DFT results

amorphous phase of In-Ga-Zn-O with 1:1:2 cation stoichiometry, O atom (of those within 4 Å) whose 1s level changes most at an O vacancy holding one H (charge -1; with two electrons trapped on metals); r2SCAN ΔSCF (remark: not checked against measurements; a learned potential made the glass; most sites may ionize in a larger cell; some sites include a lasting rearrangement of the glass; most sites are probably less stable than at charge +1); scatter (1σ) of the core-level O 1s binding-energy shift (over 29 sites) 0.59 eV
amorphous phase of In-Ga-Zn-O with 3:2:1 cation stoichiometry, hydroxyl's O at an O vacancy holding two H (charge +2); HSE06 ΔSCF on r2SCAN geometries (remark: a learned potential made the glass); scatter (1σ) of the core-level O 1s binding-energy shift (over 8 sites) 0.35 eV
amorphous Ga-Zn oxide (Ga:Zn = 1:1), hydroxyl's O at an O vacancy holding two H (charge +2); HSE06 ΔSCF on r2SCAN geometries (remark: a learned potential made the glass; some sites include a lasting rearrangement of the glass); scatter (1σ) of the core-level O 1s binding-energy shift (over 8 sites) 0.29 eV